Simulation summary

Calculations on MgTiRhZn (space group P4mm, no. 99) with r2SCAN yield an average Mg Bader charge of 1.56 e, an average Ti Bader charge of 1.37 e, an average Rh Bader charge of -1.83 e and an average Zn Bader charge of -1.10 e. With HSE06, we obtain for GeOSe (space group P-4) a computed bandgap of 2.73 eV. With r²SCAN+rVV10, we obtain for Tl₃La₂TbS₆ (space group C2/m, no. 12) an electron effective mass at 6° from the normal to the bc plane of 0.75 m₀, an electron effective mass me* along the b direction of 1.3 m₀ and an electron effective mass along a direction 6° from [001] of 2.0 m₀. With r2SCAN, we obtain for Co₂HfGa (space group P4/mmm, no. 123) an interband ε2 at 0.5 eV of 19, an interband ε2 at 0.75 eV of 23, an interband ε2 at 1 eV of 20, an interband ε2 at 1.25 eV of 17, an interband ε2 at 1.5 eV of 14 and an interband ε2 at 2 eV of 16.